DFT results

Pt3Se4Te2 (P-3m1), P-3m1 order with 33% unlike pairs
functional: DFT (PBE)
remark: doubtful: it includes the strain energy of another functional's geometry
ΔE vs. P3m1 order: 7.803 meV per atom

YInAlN3 (P-3m1), P-3m1 order with 0% unlike pairs
functional: PBE+rVV10L
remark: doubtful: it includes the strain energy of another functional's geometry
ΔE vs. P3m1 order: -5.068 meV per atom

trigonal Mo2SSe3 (P-3m1, no. 164), P-3m1-ordered, unlike-pair fraction 20%
functional: GFN1-xTB (tight binding)
remark: doubtful: it relaxed to a cell whose proportions differ from the given one's by over 8%
ΔE vs. P3m1 order: 1.738 meV per atom

trigonal InN3ScY (P-3m1, no. 164), P-3m1-ordered, unlike-pair fraction 33%
functional: DFT (PBE)
remark: doubtful: it includes the strain energy of another functional's geometry
ΔE vs. P3m1 order: 0.579 meV per atom

AlGaAs2 (Pmn21)
functional: r2SCAN0
remark: doubtful: it includes the strain energy of another functional's geometry
ΔE vs. P3m1 order: -0.253 meV per atom

hexagonal Mo2SSeTe2 (P-6m2, no. 187), P-6m2-ordered, unlike-pair fraction 0%
functional: r2SCAN+rVV10
ΔE vs. P3m1 order: 2.732 meV per atom

trigonal Au3In4Sn2 (P-3m1, no. 164), P-3m1-ordered, unlike-pair fraction 33%
functional: r2SCAN meta-GGA
remark: doubtful
ΔE vs. P3m1 order: 2.512 meV per atom

NaAgCl2 (R-3m)
functional: DFT-LDA
remark: doubtful: it includes the strain energy of another functional's geometry
ΔE vs. P3m1 order: 1.966 meV per atom

trigonal Mo2S3Se (P-3m1, no. 164), P-3m1-ordered, unlike-pair fraction 5%
functional: DFT (PBE)
remark: doubtful: it includes the strain energy of another functional's geometry
ΔE vs. P3m1 order: 0.844 meV per atom

trigonal CrN3NbTi (P-3m1, no. 164), P-3m1-ordered, unlike-pair fraction 33%
functional: MS2
remark: doubtful: it includes the strain energy of another functional's geometry
ΔE vs. P3m1 order: -1.967 meV per atom

trigonal SSeW (P-3m1, no. 164), P-3m1-ordered, unlike-pair fraction 15%
functional: PET-OMAD-S (machine-learned potential)
remark: doubtful: it includes the strain energy of another functional's geometry
ΔE vs. P3m1 order: 2.836 meV per atom

Sn2SSe3 (P-3m1), P-3m1 order with 25% unlike pairs
functional: PBE+D3
remark: doubtful: it includes the strain energy of another functional's geometry
ΔE vs. P3m1 order: 0.249 meV per atom

trigonal MoSSe (P-3m1, no. 164)
functional: DFT (PBEsol)
remark: doubtful: it includes the strain energy of another functional's geometry
ΔE vs. P3m1 order: 2.684 meV per atom

orthorhombic CdO2Zn (Pmn2_1, no. 31), Pm-ordered, unlike-pair fraction 50%
functional: DFT (PBE)
remark: doubtful: it includes the strain energy of another functional's geometry
ΔE vs. P3m1 order: -26.54 meV per atom

hexagonal S3SeW2 (P-6m2, no. 187), P-6m2-ordered, unlike-pair fraction 20%
functional: rev-vdW-DF2
remark: doubtful: it includes the strain energy of another functional's geometry
ΔE vs. P3m1 order: 0.976 meV per atom

trigonal N3TiVZr (P-3m1, no. 164), P-3m1-ordered, unlike-pair fraction 33%
functional: rSCAN
remark: doubtful: it includes the strain energy of another functional's geometry
ΔE vs. P3m1 order: 0.883 meV per atom

trigonal HfMoN2 (P-3m1, no. 164), P-3m1-ordered, unlike-pair fraction 25%
functional: SCAN
remark: doubtful: it includes the strain energy of another functional's geometry
ΔE vs. P3m1 order: -13.80 meV per atom

orthorhombic MgO2Zn (Pmc2_1, no. 26)
functional: MACE-MPA-0 (machine-learned potential)
ΔE vs. P3m1 order: -4.602 meV per atom

hexagonal SSe3W2 (P-6m2, no. 187)
functional: LDA (VWN)
remark: doubtful: it includes the strain energy of another functional's geometry
ΔE vs. P3m1 order: 0.926 meV per atom

trigonal GaN2Sc (P-3m1, no. 164)
functional: optB86b-vdW
remark: doubtful: it includes the strain energy of another functional's geometry
ΔE vs. P3m1 order: -2.918 meV per atom

trigonal N2NbZr (P-3m1, no. 164)
functional: LDA (VWN)
remark: doubtful: it includes the strain energy of another functional's geometry
ΔE vs. P3m1 order: 6.049 meV per atom

Zn2SeTe (Pmn21), Pm order with 50% unlike pairs
functional: DFT-LDA
ΔE vs. P3m1 order: -8.092 meV per atom

orthorhombic GaInN2 (Pmn2_1, no. 31), Pm-ordered, unlike-pair fraction 50%
functional: PET-MAD-S 1.6 (machine-learned potential)
ΔE vs. P3m1 order: -29.63 meV per atom

trigonal Hf5S2Se8 (P-3m1, no. 164), P-3m1-ordered, unlike-pair fraction 10%
functional: PBE+D3(BJ)
ΔE vs. P3m1 order: -0.173 meV per atom